According to PET-MAD-S 1.6 (machine-learned potential), Ga2In2BAs5 (space group R3m) has a ΔEf of -0.16 eV atom⁻¹.

At the mBEEF level, Ba2Ca2SbBiS (space group I4mm) (remark: doubtful: it includes the strain energy of another functional's geometry) shows a ΔEf of -1.48 eV atom⁻¹.

At the hybrid DFT (HSE06) level, barium lead sulfide (BaPb4S5) (space group Immm) shows a ΔEf of -0.89 eV atom⁻¹.

At the SCAN+rVV10 level, Ru9Ir (space group P-6m2) (remark: doubtful: it includes the strain energy of another functional's geometry) shows a ΔEf of -0.01 eV atom⁻¹.

At the hybrid DFT (HSE06) level, Ti4Ru5Ga (space group P4/mmm) (remark: doubtful: it includes the strain energy of another functional's geometry) shows a ΔEf of -0.96 eV atom⁻¹.

According to MACE-MPA-0 (machine-learned potential), intermetallic Ta2TiNb3Pt2 (space group C2) has a ΔEf of -0.46 eV atom⁻¹.

According to MS1, tantalum rhenium silicide (TaReSi) (space group P-62m) (remark: doubtful: it includes the strain energy of another functional's geometry) has a ΔEf of -0.37 eV atom⁻¹.

According to rev-vdW-DF2, TeP2O6F2 (space group P-3) has a ΔEf of -2.04 eV atom⁻¹.

At the DFT (PBEsol) level, spinel Mg2SiO4 shows a ΔEf of -2.85 eV atom⁻¹. Measurements on Mg2SiO4 (Fd-3m) find a formation enthalpy of -2133 kJ/mol (γ, 298 K).

According to hybrid DFT (HSE06), Ag2In2Te3Se (space group C2) has a ΔEf of -0.45 eV atom⁻¹.

At the hybrid DFT (HSE06) level, intermetallic NbW2Mo (space group Immm) (remark: doubtful: it includes the strain energy of another functional's geometry) shows a ΔEf of -0.09 eV atom⁻¹.

At the PET-OMat-S (machine-learned potential) level, intermetallic InGa3 (space group I4/mmm) shows a ΔEf of 0.05 eV atom⁻¹.

At the MACE-MPA-0+D3(BJ) (machine-learned potential) level, a 2D slab of TeAsI (space group P2_1/m) (1L) shows a ΔEf of -0.19 eV atom⁻¹.

At the SevenNet-0 (machine-learned potential) level, scandium indium selenide (Sc2InSe) (space group R-3m) (remark: doubtful: it relaxed to a cell whose proportions differ from the given one's by over 8%) shows a ΔEf of -1.05 eV atom⁻¹.

According to hybrid DFT (HSE06), intermetallic Mo4Ru5Rh3Co4 (space group Fmm2) has a ΔEf of 0.13 eV atom⁻¹.

According to SevenNet-0 (machine-learned potential), cesium palladium telluride (Cs2PdTe2) (space group Immm) has a ΔEf of -0.85 eV atom⁻¹.

According to PET-OMat-S (machine-learned potential), Pd5Au (space group Cmmm) has a ΔEf of -0.04 eV atom⁻¹.

At the DFT (PBEsol) level, strontium ruthenium oxide (SrRu2O6) (space group P-31m) shows a ΔEf of -1.52 eV atom⁻¹.

At the SevenNet-l3i5 (machine-learned potential) level, intermetallic Ag3Sn4 (space group C2/m) shows a ΔEf of 0.02 eV atom⁻¹.

According to DFT (r2SCAN), intermetallic Ag4Cu (space group P4/nmm) has a ΔEf of 0.05 eV atom⁻¹.

According to DFT (r2SCAN), intermetallic CaSn2 (space group R-3m) has a ΔEf of -0.55 eV atom⁻¹.

At the WC level, Ca6HfSe5S3 (space group Fmm2) (remark: doubtful: it includes the strain energy of another functional's geometry) shows a ΔEf of -1.98 eV atom⁻¹.

According to MACE-MPA-0 (machine-learned potential), Ti2NbSiC4 (space group Pm) (remark: doubtful: the cells may differ in a second way, such as a distortion that only some of them made, so their differences needn't come from the stated change) has a ΔEf of -0.13 eV atom⁻¹.

According to DFT (r2SCAN), intermetallic MnPdNi6 (space group P-6m2) has a ΔEf of -0.05 eV atom⁻¹.